Computed values

Calculations on CaIrCu (#74) (compare: mixture) with RPBE against the same mixture relaxed again yield an energy in RPBE above the mixture of its competing phases of 2 meV per atom.
With RPBE against the same mixture relaxed again, we obtain for ScMnSi₂ (#55) (compare: mixture) an energy in RPBE above the mixture of its competing phases of -3 meV per atom.
With RPBE against the same mixture relaxed again, we obtain for MgTiRh (#129) (compare: mixture) an energy in RPBE above the mixture of its competing phases of -12 meV per atom.
Calculations on ordered ZrSn₀.₁₂₅Si₀.₈₇₅ (#2) (compare: mixture) with RPBE against the same mixture relaxed again yield an energy in RPBE above the mixture of its competing phases of 51 meV per atom.
Calculations on Ni₈Si (#139) (compare: mixture) with RPBE against the same mixture relaxed again yield an energy in RPBE above the mixture of its competing phases of 20 meV per atom.
With RPBE against the same mixture relaxed again, we obtain for Ti₃B₃N (#63) (compare: mixture) an energy in RPBE above the mixture of its competing phases of 21 meV per atom.
Calculations on YTa₂N₄ (#63) (compare: mixture) with RPBE against the same mixture relaxed again yield an energy in RPBE above the mixture of its competing phases of -56 meV per atom.
Calculations on Mg₃BN₃ (#194) (compare: mixture) with RPBE against the same mixture relaxed again yield an energy in RPBE above the mixture of its competing phases of 16 meV per atom.
Calculations on Ta4MoC4 (I4/m) (compare: mixture) with RPBE against the same mixture relaxed again yield an energy in RPBE above the mixture of its competing phases of -10 meV per atom.
With RPBE against the same mixture relaxed again, we obtain for ZnMoN₂ (#186) (compare: mixture) an energy in RPBE above the mixture of its competing phases of 32 meV per atom.
With RPBE against the same mixture relaxed again, we obtain for CrSi2-type TaGe₂ (compare: mixture) an energy in RPBE above the mixture of its competing phases of -1 meV per atom.
With RPBE against the same mixture relaxed again, we obtain for Pr₂CoAl₄Si₂ (#139) (compare: mixture) an energy in RPBE above the mixture of its competing phases of 22 meV per atom.